First-principles data

Formula & Space group & Case & Theory & Surface energy [J m⁻²] \\
\hline
MgZrZn$_{3}$ & Cmcm, no. 63 & (001) surface plane, MgZrZn$_{3}$-terminated, with MgZrZn$_{3}$ beneath & r2SCAN & 1.48 \\
ScInS$_{2}$ & R-3m, no. 166 & (0001) surface plane, terminated by half a plane of In, with S beneath & r2SCAN & 0.05 \\
CaSnO$_{3}$ & Cmcm, no. 63 & (011) surface plane, O-terminated, with O and O beneath & r2SCAN & 1.31 \\
CsNiCl$_{3}$ & P6$_{3}$/mmc, no. 194 & (21-30) surface plane, Cl-terminated, with Cl, Cs and Cl beneath & r²SCAN+U+rVV10 & 0.30 \\
La2Pd4InSn3 & P-4m2 & (112) surface, ending in PdSn over La2Pd2InSn & r2SCAN & 0.99 \\
Sc$_{3}$AsP$_{2}$ & P-3m1, no. 164 & (10-10) surface plane, terminated by Sc (out of ScP), with P (out of ScP) and ScAs beneath & r2SCAN & 1.71 \\
Sr$_{2}$Rh & Fm-3m, no. 225 & (111) surface plane, Sr-terminated, with Rh beneath & r2SCAN & 0.48 \\
Zr2Te & Pnma & (101) surface, ending in Zr over Zr and 2 Te & r2SCAN & 1.30 \\
c-BAs & - & (110) surface plane, BAs-terminated, with BAs beneath & r2SCAN & 1.60 \\
PtS & P4$_{2}$/m, no. 84 & (001) surface plane, terminated by half a plane of Pt, with 2 S beneath & r2SCAN & 1.38 \\
Co$_{5}$Ga & C2/m, no. 12 & (110) surface plane, terminated by half a plane of Ga, with Co beneath & r2SCAN & 2.24 \\
Ti$_{6}$Mn$_{5}$Si & Pmmn, no. 59 & (011) surface plane, Si-terminated, with 2 Ti beneath & r2SCAN & 2.09 \\
CmSi$_{2}$ & I4$_{1}$/amd, no. 141 & (101) surface plane, Cm-terminated, with Si beneath & r2SCAN & 1.08 \\
ReOF$_{4}$ & C2/c, no. 15 & (001) surface plane, O-terminated, with F and ReF$_{2}$ beneath & r²SCAN+rVV10 & 0.13 \\
CoNi3 & Pmmm & (012) surface, ending in CoNi3 over CoNi3 & r2SCAN & 2.22 \\
La2Co3 & Cmce & (010) surface, ending in La over Co & r2SCAN & 0.53 \\
DyAgSe2 & P212121 & (011) surface, ending in Ag over Se & r2SCAN & 0.51 \\
Ta2Ni3S8 & Pbam & (010) surface, ending in S over Ni and S & r2SCAN & 0.28 \\
SnSbSe$_{3}$ & P2$_{1}$/m, no. 11 & (101) surface plane, SnSe-terminated, with Se beneath & r²SCAN+rVV10 & 0.36 \\
Rb$_{2}$AgAsS$_{4}$ & P-1, no. 2 & (001) surface plane, S-terminated, with Rb beneath & r²SCAN+rVV10 & 0.25 \\
ordered Hg$_{0.5}$Cd$_{0.5}$O & R-3m, no. 166 & (11-20) surface plane, HgCdO$_{2}$-terminated, with HgCdO$_{2}$ beneath & r2SCAN & 0.58 \\
D022 TaAl$_{3}$ & I4/mmm, no. 139 & (101) surface plane, terminated by half a plane of Al, with Al and Ta beneath & r2SCAN & 2.04 \\
TaPt$_{2}$ & Cmcm, no. 63 & (110) surface plane, Pt-terminated, with Ta beneath & r2SCAN & 2.28 \\
LaIr$_{3}$ & R-3m, no. 166 & (10-11) surface plane, terminated by half a plane of La, with Ir beneath & r2SCAN & 1.80 \\
ScCoSi$_{2}$ & Cmcm, no. 63 & (010) surface plane, Sc-terminated, with 2 Si beneath & r2SCAN & 1.37 \\
Y4Rh9Ge5 & R-3m & (10-11) surface, ending in half a plane of Rh over Y, Rh and Y & r2SCAN & 1.81 \\
Na3Ca3GaP4 & P63mc & (10-10) surface, ending in Ca over 2 Na & r2SCAN & 0.54 \\
BaCaFe$_{4}$O$_{8}$ & P-31m, no. 162 & (0001) surface plane, terminated by half a plane of Ca, with 3 O beneath & r²SCAN+U & 0.99 \\
Sr2ScSbO6 & P21/c & (10-1) surface, ending in O over O and O & r2SCAN & 1.51 \\
ZnCoF$_{6}$ & R-3, no. 148 & (10-11) surface plane, terminated by half a plane of Zn, with F beneath & r²SCAN+U & 0.61 \\
A15 Nb$_{3}$Si & Pm-3n, no. 223 & (211) surface plane, Nb-terminated, with NbSi beneath & r2SCAN & 2.11 \\
Fe2Al & P-3m1 & (0001) surface, ending in half a plane of Al over Fe & r2SCAN & 2.45 \\